Computed values

When the band of the bend of OH bonded to Si (mixed with the Si-O stretch of OH bonded to Si; motion of the slab's own bonds; the higher in wavenumber of 2 such; 4 modes per cell) at the reacting site before the step O-SiMe3* + AlCl3 → O-AlCl2* + SiMe3Cl (earlier: SiMe3(NMe2) binds at O-H and loses NMe2 as HNMe2) on α-cristobalite SiO2(101) with 4.9 single silanols per nm² (1.6 nm² cell) is calculated with r2SCAN+rVV10, the share of the named motion in the band is 55 %.